First-principles data

crystal & system & method & remark & result \\
\hline
MoO$_{2}$Cl$_{2}$ on the unpassivated, Ti-terminated (111) surface of TiN & undissociated, 1.08 molecules/nm² & r2SCAN+rVV10 & partly dissociated, with a bond stretched by over 18%; the slab's magnetism is unchecked; the slab's magnetism is probably much exaggerated; at best metastable, as a reacted form is lower in r2SCAN+rVV10 & substrate deformation energy E$_{def}$,sub 0.57 eV; adsorbate deformation energy 7.79 eV; interaction energy of adsorbate and substrate frozen in their adsorbed geometries -16.35 eV; nonlocal correlation contribution to the adsorption energy (dispersion) -0.58 eV; ΔE$_{ZPE}$ on adsorption -0.01 eV; highest-frequency harmonic mode of the adsorbate 513 1/cm \\
SF$_{6}$ adsorbate on clean α-quartz SiO$_{2}$(0001), siloxane-terminated & undissociated, 0.70 molecules/nm² & r2SCAN+rVV10 & - & substrate deformation energy E$_{def}$,sub 0.00 eV; adsorbate deformation energy 0.00 eV; interaction energy of adsorbate and substrate frozen in their adsorbed geometries -0.24 eV; nonlocal correlation contribution to the adsorption energy (dispersion) -0.18 eV \\
MeCHO adsorbed on hydroxylated α-Al2O3(0001), with 15.3 bridging OH per nm² & undissociated, 0.73 molecules/nm² & r2SCAN+rVV10 & - & substrate deformation energy E$_{def}$,sub 0.08 eV; adsorbate deformation energy 0.01 eV; interaction energy of adsorbate and substrate frozen in their adsorbed geometries -0.65 eV; nonlocal correlation contribution to the adsorption energy (dispersion) -0.21 eV \\
MgCp2 adsorbed on bare Si(100), with buckled dimers (p(2×2)) & coverage 0.85 per nm², intact & r2SCAN+rVV10 & partly dissociated, with a bond stretched by over 18% & substrate deformation energy E$_{def}$,sub 0.87 eV; adsorbate deformation energy 3.45 eV; interaction energy of adsorbate and substrate frozen in their adsorbed geometries -6.43 eV; nonlocal correlation contribution to the adsorption energy (dispersion) -0.57 eV \\
HNEt2 adsorbed on Ru(0001), with a full layer of H in fcc hollows & undissociated, 0.99 molecules/nm² & r2SCAN+rVV10 & - & substrate deformation energy E$_{def}$,sub 0.11 eV; adsorbate deformation energy 0.12 eV; interaction energy of adsorbate and substrate frozen in their adsorbed geometries -0.87 eV; nonlocal correlation contribution to the adsorption energy (dispersion) -0.47 eV \\
O$_{3}$ on fluorinated monoclinic HfO$_{2}$(-111) with 18.3 F/nm² & undissociated, 0.76 molecules/nm² & r2SCAN+rVV10 & the surface is metastable, as it has a lower form & substrate deformation energy E$_{def}$,sub 0.17 eV; adsorbate deformation energy 0.01 eV; interaction energy of adsorbate and substrate frozen in their adsorbed geometries -0.70 eV; nonlocal correlation contribution to the adsorption energy (dispersion) -0.23 eV; ΔE$_{ZPE}$ on adsorption 0.05 eV; highest-frequency harmonic mode of the adsorbate 1268 1/cm \\
HfCp(NMe2)3 adsorbed on β-Si3N4(0001) with 6.0 F and 6.0 NH per nm² & undissociated, 0.67 molecules/nm² & r2SCAN+rVV10 & - & substrate deformation energy E$_{def}$,sub 0.01 eV; adsorbate deformation energy 0.02 eV; interaction energy of adsorbate and substrate frozen in their adsorbed geometries -0.73 eV; nonlocal correlation contribution to the adsorption energy (dispersion) -0.58 eV \\
SiH4 adsorbed on AlN(10-10), with one F on each top Al and one H on each top N & coverage 1.08 per nm², intact & r2SCAN+rVV10 & - & substrate deformation energy E$_{def}$,sub 0.00 eV; adsorbate deformation energy 0.00 eV; interaction energy of adsorbate and substrate frozen in their adsorbed geometries -0.30 eV; nonlocal correlation contribution to the adsorption energy (dispersion) -0.15 eV; ΔE$_{ZPE}$ on adsorption 0.04 eV; highest-frequency harmonic mode of the adsorbate 2264 1/cm \\